Simulation summary

Within rev-vdW-DF2, TiPtS2Se2 [P2/m] is found to have a V/N of 20.7 Å3/atom.
Within LDA, Ta3Co8Al [C2/m] (at 1.5 GPa) is found to have a near-Fermi-level density of states (DOS, window half-width ≈ 0.4 eV) of 0.704 states/eV per atom.